| Crystal | System | Method | Remark | Result |
|---|---|---|---|---|
| protonolysis reaction SiCl3OH(g) + H2O(g) → SiCl2(OH)2(g) + HCl(g) | - | transition-state theory with Eckart tunneling on ωB97M-V//ωB97X-D3(BJ) | this method missed its lab check on rates; part of the path wasn't followed, so the barrier may be higher | high-pressure-limit log₁₀(reaction efficiency per collision) at 100 °C -14.5; high-pressure-limit log₁₀(reaction efficiency per collision) at 200 °C -12.6; high-pressure-limit log₁₀(reaction efficiency per collision) at 300 °C -11.3; high-pressure-limit log₁₀(reaction efficiency per collision) at 400 °C -10.3 |
| bare MgO(100) | one impact of a neutral 25 eV Ar atom, incident along the normal, aimed at a point 0.1 Å from the highest Mg atom, on a line that passes 0.10 Å from Mg at the top and 0.09 Å from O 2.1 Å below the top, slab at 0 K, depths below the host's highest atom, negative above it | r²SCAN molecular dynamics | the total energy wasn't well conserved; one trajectory, not a mean | slab kinetic energy at 61.1 fs 8.39 eV; slab kinetic energy at 83.2 fs 9.50 eV; slab kinetic energy at 100.2 fs 10.00 eV; slab kinetic energy at 115.2 fs 9.83 eV; slab kinetic energy at 130.1 fs 9.84 eV; slab kinetic energy at 145.1 fs 9.21 eV |
| vapor-phase ligand metathesis of Mo(CH2CHCH2)4 with Al(CH3)3 giving Mo(CH2CHCH2)3(CH3) and Al(CH2CHCH2)(CH3)2 | - | PW6B95-D3(BJ)//ωB97X-D3(BJ) | not checked against measurements | enthalpy of reaction at 298 K 80.4 kJ/mol |
| bixbyite indium sesquioxide | N_i, charge +2, spin 1/2, about C1 symmetry, nucleus: In with 5 O at 2.11 to 2.16 Å, 3.28 Å from the atom with the most spin | DD-PBE0 on HSE06 geometries | the isotropic part lacks core polarization | isotropic hyperfine coupling constant a_iso for ¹¹⁵In 40.8 MHz; anisotropic ¹¹⁵In hyperfine interaction constant b (A∥ = a + 2b) 2.63 MHz |